Calculated properties

Crystal	Space group	Method	Result
AgNbO$_7$Se$_2$	Cmcm, no. 63	r2SCAN+rVV10	electron occupation of the 2p subshell per oxygen atom 4.8; centre of gravity of the occupied O 2p states with respect to the top of the valence band -3.91 eV
NbAlBa$_2$S$_6$	R$\bar{3}$m, no. 166	DFT (r2SCAN)	atomic volume 23.1 Å^3/atom
MgV4O8	Cm	r2SCAN+U	nearest-neighbour bond length d(V–O) 1.76 angstrom; nearest-neighbour bond length d(Mg–O) 2.03 angstrom
AuIn2Te4	P3m1	r2SCAN+rVV10	nearest-neighbour bond length d(Au–Te) 2.67 angstrom; nearest-neighbour bond length d(In–Te) 2.76 angstrom
KAlTe2	I4/mcm	r2SCAN+rVV10 shifted to the HSE06 gap	calculated absorption threshold measured from the band-gap energy 0.80 eV; lowest photon energy with direct absorption coefficient α$_{dir}$ ≥ 10 μm⁻¹ 3.62 eV; absorption coefficient at 589 nm from direct transitions 0.00 per μm; ideal solar cell efficiency η (thickness L = 0.5 μm, direct absorption) 2.1 %
Ga$_2$Au$_4$Mg$_3$	C2/m, no. 12	DFT (r2SCAN)	nearest-neighbour bond length d(Au–Ga) 2.51 angstrom; nearest-neighbour bond length d(Mg–Au) 2.85 angstrom
Co$_4$ZrHfB$_4$	P4/mmm, no. 123	DFT (r2SCAN)	NN B–B separation 1.98 angstrom; nearest-neighbour bond length d(Co–B) 2.05 angstrom; nearest-neighbour bond length d(Hf–B) 2.63 angstrom; nearest-neighbour bond length d(Zr–B) 2.64 angstrom
Sr$_2$Sb$_2$O$_5$	Pnma, no. 62	DFT (r2SCAN)	calculated E$_{gap}$ 2.57 eV
SnPd$_3$La$_4$	Pmm2, no. 25	DFT (r2SCAN)	interband part of Im ε(ω) at a photon energy of 0.5 eV 44; interband part of Im ε(ω) at a photon energy of 0.75 eV 37; interband part of Im ε(ω) at a photon energy of 1 eV 29; interband part of Im ε(ω) at a photon energy of 1.25 eV 25; interband part of Im ε(ω) at a photon energy of 1.5 eV 25; interband part of Im ε(ω) at a photon energy of 2 eV 15
MnLa$_2$Si$_2$	C2/m, no. 12	DFT (r2SCAN)	ΔE$_f$ -0.68 eV per atom
Pd2AuZn4	I4/mmm	DFT (r2SCAN)	calculated electronic band gap E$_g$ with SOC included 0.00 eV
PtKCsH$_2$	R3m, no. 160	r2SCAN+rVV10	electron effective mass m* 0.75 m_0